ScPt2Au [P4/mmm, no. 123]
functional: RPA@r2SCAN
formation energy: -0.94 eV per atom

Mo5Ni2 [C2/m, no. 12]
functional: r2SCAN+rVV10
theoretical band gap: 0.00 eV

C10H14O4Pt [P-1]
functional: r2SCAN+D3(BJ)
remark: doubtful
mean electron effective mass: 2.67 electron masses

Pt5Cu [P-62m, no. 189]
functional: vdW-DF2
theoretical band gap: 0.00 eV

ErAlB2O6 [R-3, no. 148]
functional: SevenNet-0 (machine-learned potential)
bulk modulus: 161 GPa

ZrPdPtTl [F-43m, no. 216]
functional: DFT (LDA)
theoretical band gap: 0.00 eV

Ag2MnSeO6 [R3], spins parallel
functional: PBEsol+U
largest spin moment on one atom: 2.605 μB

Ag3CuS2 [I41/a, no. 88]
functional: DFT (r2SCAN)
mean electron effective mass: 0.46 electron masses

MgSn3C [Pm-3m, no. 221]
functional: hybrid DFT (HSE06)
remark: doubtful: it includes the strain energy of another functional's geometry
formation energy: 0.89 eV per atom

LaRuSbO6 [P312, no. 149]
functional: DFT-PBEsol
elastic constant C44: 58.21 GPa
largest spin moment on one atom: 1.441 μB
Poisson's ratio (Hill average): 0.340
longitudinal speed of sound in a polycrystal: 5.898 km/s
transverse speed of sound in a polycrystal: 2.901 km/s
elastic Debye temperature: 405.1 K

CoRh3Sb4S4 [R3, no. 146], on the lattice of CoRh3As4S4
functional: TASK
mean electron effective mass: 2.58 electron masses

Cs2HI [P4/mbm, no. 127], +1% biaxial strain in the (001) plane, other dimensions held
functional: PET-OMAD-S+D3(BJ) (machine-learned potential)
remark: without LO-TO splitting
highest zone-center phonon frequency: 650 cm⁻¹

As2S3 [P-1, no. 2], +2% biaxial strain in the (001) plane
functional: HSE06+D3
theoretical smallest direct gap: 3.078 eV
energy relative to the unstrained cell: 2.909 meV/atom
mean in-plane stress, positive in tension: 0.933 GPa
measured: unstrained As2S3 (phase not stated): smallest direct gap 2.9 eV (single crystal, 10 K, strong direct-transition edge, optical absorption)

CePd2In [Fm-3m, no. 225]
functional: AM05
formation energy: -0.63 eV per atom

KSmS2 [R-3m, no. 166]
functional: DFT-PBEsol
density of states within about 0.2 eV of the Fermi level: 2.170 states/eV per atom
mean Fermi velocity: 0.509 10⁵ m/s
spin polarisation near the Fermi level: 100 %
shear modulus (Hill average): 22.67 GPa
Young's modulus (Hill average): 57.29 GPa
elastic constant C11: 75.76 GPa

InGa2P2Sb [Imm2, no. 44], +1% biaxial strain in the (010) plane
functional: PET-OMAD-S (machine-learned potential)
volume: 24.5 Å³ per atom

Fe6InSb [P4/mmm, no. 123], +3.6% biaxial strain in the (001) plane, other dimensions held
functional: HSE12
remark: doubtful
energy relative to the unstrained cell: 25.45 meV/atom
mean in-plane stress, positive in tension: 6.604 GPa

Mo2CoPtAl8 [R3], -4.5% biaxial strain in the (10-10) plane, other dimensions held
functional: EAM (force field)
remark: doubtful: it relaxed to a cell whose proportions differ from the given one's by over 8%
energy relative to the unstrained cell: 45.88 meV/atom
mean in-plane stress, positive in tension: -11.80 GPa

MgCu2Zn3O6 [P31m]
functional: DFT (LDA)
remark: doubtful: it includes the strain energy of another functional's geometry
formation energy: -1.53 eV per atom

BaAg2ZnPb [Imm2]
functional: DFT (r2SCAN)
volume: 25.8 Å³ per atom

InB2N3 [P63/m, no. 176]
functional: evGW0@r2SCAN
theoretical smallest direct gap: 3.398 eV

C14H4Se12 [P21, no. 4]
functional: rVV10
formation energy: 0.46 eV per atom

C4H5N3Se5 [P-1]
functional: HSE06+D3(BJ)
theoretical band gap: 1.54 eV

Mg2LuSbO6 [R3]
functional: DFT-PBEsol
remark: without LO-TO splitting
highest zone-center phonon frequency: 688 cm⁻¹

Nb4GaC3 [P63/mmc, no. 194], -1.6% biaxial strain in the (0001) plane
functional: DFT (r2SCAN)
volume: 12.6 Å³ per atom

AgNiRhCl6 [P-31m, no. 162], on the lattice of KNiRhCl6
functional: rev-vdW-DF2
net magnetic moment: 0.22 μB per atom

hexagonal BaF2, at 4 GPa
functional: hybrid DFT (HSE06)
onset of strong absorption (10 per μm): 9.134 eV
reflectance at 589 nm: 5.376 %
refractive index at 589 nm: 1.604
extinction coefficient at 589 nm: 0.000
refractive index at 193 nm: 1.713
extinction coefficient at 193 nm: 0.000
measured: BaF2 (Fm-3m) at ambient pressure: refractive index 1.5 (at 2500 nm)

C6H11NO2 [P-1], +1.5% uniaxial strain along [010]
functional: rVV10
remark: doubtful: a label or description may not fit the structure that was computed
hole mass (harmonic mean over directions): 8.019 m_e
uniaxial stress, positive in tension: 0.128 GPa

Ag2Al2GeO6 [C2/m, no. 12]
functional: DFT-PBEsol
volume: 11.2 Å³ per atom

Tl2PBi [I-42d]
functional: PET-OMAD-S (machine-learned potential)
remark: without LO-TO splitting
highest zone-center phonon frequency: 266 cm⁻¹

ZrAlFe3Co [R3m]
functional: DFT-PBEsol
remark: not the ground state
theoretical band gap: 0.00 eV

Nb8Cr [I4/mmm, no. 139]
functional: hybrid DFT (HSE06)
density of states within about 0.2 eV of the Fermi level: 1.069 states/eV per atom